cubic PuAl3, under biaxial strain of +4.5% in the (001) plane by vdW-DF-cx+SOC => magnetic moment per atom 0.0 μB/atom
tetragonal Co3Ni (I4/mmm) by r²SCAN => magnetic moment per atom 1.5 μB/atom
rhombohedral MnTe2 (R-3m) by rMS-RPBEl => magnetic moment per atom 1.0 μB/atom
Ce2MnIr4As3 (P-4m2) by PBEsol+SOC (remark: not the ground state) => magnetic moment per atom 0.2 μB/atom
α-Sr2VO4 (I4/mmm) by r²SCAN => magnetic moment per atom 0.1 μB/atom
VPd4Au3 (Fmmm), -1% biaxial strain in the (001) plane by GGA-PBEsol => magnetic moment per atom 0.0 μB/atom
tetragonal Zr2Sn2FeCo (P42_12) by r²SCAN => magnetic moment per atom 0.5 μB/atom
tetragonal MnCoZn2 (I4/mmm), at 3 GPa by GGA-PBEsol => magnetic moment per atom 1.1 μB/atom
tetragonal MnRh5Cu2 (I4/mmm), (100)-plane biaxial strain: +1.6%, cell clamped out of plane by GGA-PBEsol => magnetic moment per atom 0.2 μB/atom
hexagonal UPdGa (P-62m) by optB88-vdW+SOC => magnetic moment per atom 0.6 μB/atom
VCl3, freestanding sheet by HSE => magnetic moment per atom 0.5 μB/atom
Ba2CuF6 (I4/mmm) by OFR2 => magnetic moment per atom 0.1 μB/atom
NdVO3 (Pm-3m) by PBEsol+U+SOC (remark: doubtful) => magnetic moment per atom 0.7 μB/atom
orthorhombic PtNO2F6 (Cmmm) by SCAN => magnetic moment per atom 0.1 μB/atom
tetragonal Co2Pd2Pt (I4mm), lattice fixed to that of Co2Pd2Ni by GGA-PBEsol => magnetic moment per atom 0.8 μB/atom
monoclinic FeCo3Pt (P2_1/m) by GGA-PBEsol => magnetic moment per atom 1.6 μB/atom
MnFe4Ni3 (C2) by r²SCAN => magnetic moment per atom 2.1 μB/atom
tetragonal UPtGa5 (P4/mmm) by HSEsol (remark: doubtful) => magnetic moment per atom 0.3 μB/atom
trigonal Mg2NiO3 (P-3m1) by DFT-LDA => magnetic moment per atom 0.3 μB/atom
monoclinic LiCrS2 (C2/m) by GGA-PBEsol => magnetic moment per atom 0.0 μB/atom
monoclinic Fe3Mn2Pt4Au3 (P2/m) by GGA-PBEsol => magnetic moment per atom 0.9 μB/atom
tetragonal Mn5Ni (P4/mmm) by GGA-PBEsol (remark: doubtful) => magnetic moment per atom 0.2 μB/atom
orthorhombic Tl2CrFCl3 (Immm) by r²SCAN => magnetic moment per atom 0.6 μB/atom
cubic NiRhPdGa (F-43m) by GGA-PBEsol => magnetic moment per atom 0.2 μB/atom